DFT results

Formula  Symmetry  Case  Theory  Remark  CBM effective mass [m0]
AlSc2N3  P-3m1, #164  -  DFT-PBE  -  0.31
Y2HfSiO7  Cm, #8  uniaxial strain ∥ [001]: +1%, transverse dimensions constant  DFT-PBE  -  0.49
InBN2  P3m1, #156  -  DFT (LDA)  -  0.21
HfGeZr2S8  P-42m, #111  -  DFT-PBE  -  0.37
Ba2LaNbO6  C2/m, #12  -2% (100) biaxial strain  DFT-PBEsol  doubtful  0.77
NaAgH2O2  P2_12_12, #18  +1% uniaxial deformation along [100]  DFT-PBE  -  1.67
YScInN3  Cmcm  -  DFT-PBE  -  0.38
HfSiN2O  Cc, #9  -  optB88-vdW  -  0.81